DFT results

Ba3Ga2Si2 (#12); r²SCAN; electronic DOS in a window of about ±0.4 eV centered on the Fermi energy: 0.403 states/eV per atom
1T-HfTe2 (P-3m1); rev-vdW-DF2; electronic DOS in a window of about ±0.4 eV centered on the Fermi energy: 0.252 states/eV per atom